Crystal & Symmetry & System & Method & Remark & Result \\
\hline
Janus PtSSe & P3m1, #156 & - & LDA & doubtful & electronic density of states near the Fermi level (within about 0.2 eV) 0.180 states/eV per atom \\
VNbN$_{2}$(11$\bar{2}$0) slab & P3m1, #156 & 6.2 Å film & GGA-PBE & doubtful & electronic density of states near the Fermi level (within about 0.2 eV) 0.391 states/eV per atom \\
YP & Fm-3m & (001) surface, 22.4 Å film & GGA-PBEsol & - & electronic density of states near the Fermi level (within about 0.2 eV) 0.106 states/eV per atom \\
RuCoAl$_{2}$(110) slab & Fm$\bar{3}$m, #225 & 8.2 Å film & LDA & - & electronic density of states near the Fermi level (within about 0.2 eV) 0.907 states/eV per atom \\
InGaPSb & P3m1 & - & GGA-PBE & - & electronic density of states near the Fermi level (within about 0.2 eV) 0.157 states/eV per atom \\
titanium monosulfide & - & slab model of the (11$\bar{2}$0) surface, about 8 Å thick & BLYP & - & electronic density of states near the Fermi level (within about 0.2 eV) 0.890 states/eV per atom \\
NiFe & - & slab model of the (001) surface, about 9 Å thick ({10-10} on the underlying hexagonal axes) & GGA-PBEsol & - & electronic density of states near the Fermi level (within about 0.2 eV) 0.778 states/eV per atom; spin polarisation in the vicinity of the Fermi level -54.31 %; maximum site-projected spin moment 2.792 μ_B \\
TaZrN & - & slab model of the (100) surface, about 8 Å thick, with Al for the outermost Zr & AM05 & - & electronic density of states near the Fermi level (within about 0.2 eV) 0.483 states/eV per atom \\
ordered Hf$_{0.25}$Ti$_{0.75}$N & P4/mmm, #123 & - & GGA-PBE & - & electronic density of states near the Fermi level (within about 0.2 eV) 0.424 states/eV per atom \\
rutile vanadium dioxide(100) slab & - & 11.5 Å film & GGA-PBE & - & electronic density of states near the Fermi level (within about 0.2 eV) 0.458 states/eV per atom; spin polarisation in the vicinity of the Fermi level 97.96 %; maximum site-projected spin moment 1.278 μ_B \\
AuTl2 & I4/mcm & (101) surface, 9.1 Å film & optB88-vdW & doubtful & electronic density of states near the Fermi level (within about 0.2 eV) 0.451 states/eV per atom \\
AgCuAl & R3m & (11-20) surface, 5.7 Å film & GGA-PBE & - & electronic density of states near the Fermi level (within about 0.2 eV) 0.382 states/eV per atom \\
NbPS(001) slab & Immm, #71 & 18.0 Å film & GGA-PBE & - & electronic density of states near the Fermi level (within about 0.2 eV) 0.427 states/eV per atom \\
CeSn3 & - & (111) film, about 8 Å thick, with Y for the outermost Ce & r²SCAN & - & electronic density of states near the Fermi level (within about 0.2 eV) 0.696 states/eV per atom; spin polarisation in the vicinity of the Fermi level 55.57 %; maximum site-projected spin moment 0.975 μ_B \\
NbB2 & - & (11-20) film, about 9 Å thick, with Ta for the outermost Nb & optB86b-vdW & - & electronic density of states near the Fermi level (within about 0.2 eV) 0.282 states/eV per atom \\
gamma-TiCu(101) slab & - & 16.6 Å film & GGA-PBE & - & electronic density of states near the Fermi level (within about 0.2 eV) 0.808 states/eV per atom \\
LiLaSb$_{2}$(100) slab & P4/nmm, #129 & 8.7 Å film & vdW-DF-cx & doubtful & electronic density of states near the Fermi level (within about 0.2 eV) 0.394 states/eV per atom \\
C49 hafnium digermanide(001) slab & - & 7.5 Å film & GGA-PBEsol & - & electronic density of states near the Fermi level (within about 0.2 eV) 0.364 states/eV per atom \\
Ta$_{2}$NbP$_{3}$ & - & slab model of the (10$\bar{1}$0) surface, about 10 Å thick ({11-20} on the underlying hexagonal axes) & LDA & - & electronic density of states near the Fermi level (within about 0.2 eV) 0.491 states/eV per atom \\
cadmium & - & slab model of the (111) surface, about 13 Å thick, with Sb for the outermost Cd & GGA-PBEsol & doubtful & electronic density of states near the Fermi level (within about 0.2 eV) 0.453 states/eV per atom \\
BaZn$_{2}$Sn$_{2}$(100) slab & P4/nmm, #129 & 9.5 Å film & GGA-PBEsol & - & electronic density of states near the Fermi level (within about 0.2 eV) 0.351 states/eV per atom \\
CoPtSi$_{2}$(100) slab & Pmn2$_{1}$, #31 & 10.3 Å film & PW91 & - & electronic density of states near the Fermi level (within about 0.2 eV) 0.379 states/eV per atom \\
Cu$_{2}$TlTe$_{2}$(100) slab & I4/mmm, #139 & 7.8 Å film & GGA-PBEsol & - & electronic density of states near the Fermi level (within about 0.2 eV) 0.515 states/eV per atom \\
TaNbCN(010) slab & Cm, #8 & 4.5 Å film & LDA & - & electronic density of states near the Fermi level (within about 0.2 eV) 0.687 states/eV per atom \\
RbLi4La & P6/mmm & - & rSCAN & - & electronic density of states near the Fermi level (within about 0.2 eV) 0.801 states/eV per atom \\
CaMn$_{2}$P$_{2}$(11$\bar{2}$0) slab & P$\bar{3}$m1, #164 & 7.5 Å film & GGA-PBE & - & electronic density of states near the Fermi level (within about 0.2 eV) 0.647 states/eV per atom; spin polarisation in the vicinity of the Fermi level 2.24 %; maximum site-projected spin moment 2.818 μ_B \\
AsNbS4 & Cm & sheet, 1 layer & r²SCAN+rVV10 & doubtful & electronic density of states near the Fermi level (within about 0.2 eV) 0.105 states/eV per atom \\
Ti2Pd3 & Cmcm & (001) surface, 4.6 Å film & GGA-PBE & - & electronic density of states near the Fermi level (within about 0.2 eV) 0.938 states/eV per atom \\
CuAuSn & - & slab model of the (001) surface, about 13 Å thick ({001} on the underlying tetragonal axes) & PW91 & - & electronic density of states near the Fermi level (within about 0.2 eV) 0.404 states/eV per atom \\
Ta$_{2}$NbGe$_{6}$ & C222, #21 & - & r²SCAN+SOC & - & electronic density of states near the Fermi level (within about 0.2 eV) 0.366 states/eV per atom \\
ZrTi$_{2}$FeNi$_{2}$(010) slab & P2$_{1}$/m, #11 & 4.1 Å film & GGA-PBE & doubtful & electronic density of states near the Fermi level (within about 0.2 eV) 1.073 states/eV per atom \\
fcc gold & - & - & PBE+D3 & - & electronic density of states near the Fermi level (within about 0.2 eV) 0.287 states/eV per atom; average band velocity magnitude at E$_{F}$ 13.30 10⁵ m/s \\